Computed values

PtSSe (space group P2₁/m, no. 11)
functional: r²SCAN+D3(BJ)
average layer-to-layer distance: 5.215 Å

WTaS₄ (space group Cm, no. 8)
functional: PBE+D3(BJ)
average layer-to-layer distance: 5.947 Å

WNbSe₄ (space group C2/m, no. 12)
functional: PBE+D3(BJ)
average layer-to-layer distance: 6.298 Å

Bi₄Se₅Te (space group C2/m, no. 12)
functional: PBE+D3(BJ)
average layer-to-layer distance: 9.561 Å

PdTa₂S₆ (space group C2/m, no. 12)
functional: PBE+D3(BJ)
average layer-to-layer distance: 5.692 Å

HfSSe (space group P2/m, no. 10)
functional: r²SCAN+D3(BJ)
average layer-to-layer distance: 6.070 Å

SbPO₄ (space group P2₁/m, no. 11)
functional: PBE+D3(BJ)
average layer-to-layer distance: 5.025 Å

BiSbSeTe₂ (space group P2/m, no. 10)
functional: r²SCAN+D3(BJ)
average layer-to-layer distance: 10.29 Å

Mo₂S₃Se (space group P2₁/m, no. 11)
functional: r²SCAN+D3(BJ)
average layer-to-layer distance: 6.275 Å

Ga₆TeSe₃S₂ (space group Cm, no. 8)
functional: PBE+D3(BJ)
average layer-to-layer distance: 7.956 Å

MoWS₂Se₂ (space group Pm, no. 6)
functional: r²SCAN+D3(BJ)
average layer-to-layer distance: 6.393 Å

W₃S₅Te (space group Cm, no. 8)
functional: PBE+D3(BJ)
average layer-to-layer distance: 6.322 Å

Ge₂BiSb₃Te₈ (space group Pm, no. 6)
functional: rev-vdW-DF2
average layer-to-layer distance: 13.78 Å

Bi₃AsSe₆ (space group Cm, no. 8)
functional: PBE+D3(BJ)
average layer-to-layer distance: 9.405 Å

ReWS₄ (space group Cm, no. 8)
functional: PBE+D3(BJ)
average layer-to-layer distance: 6.034 Å

BiSbTe₃ (space group P2/m, no. 10)
functional: PBE+D3(BJ)
average layer-to-layer distance: 9.989 Å

W₄S₅Se₃ (space group Cm, no. 8)
functional: PBE+D3(BJ)
average layer-to-layer distance: 6.161 Å

SnSSe (space group Pm)
functional: PBE+D3(BJ)
average layer-to-layer distance: 5.912 Å

InBi₂SbTe₆ (space group Pm, no. 6)
functional: PBE+D3(BJ)
average layer-to-layer distance: 9.982 Å

SnNbS₄ (space group P2/m, no. 10)
functional: PBE+D3(BJ)
average layer-to-layer distance: 5.599 Å

Sn₂GeSe₆ (space group C2/m, no. 12)
functional: PBE+D3(BJ)
average layer-to-layer distance: 6.007 Å

CoC2N2S2 (space group C2/m)
functional: rVV10
average layer-to-layer distance: 5.703 Å

Nb₂Ta₂SSe₇ (space group Cm, no. 8)
functional: PBE+D3(BJ)
average layer-to-layer distance: 6.286 Å

Sn₂TiS₆ (space group C2/m, no. 12)
functional: PBE+D3(BJ)
average layer-to-layer distance: 5.721 Å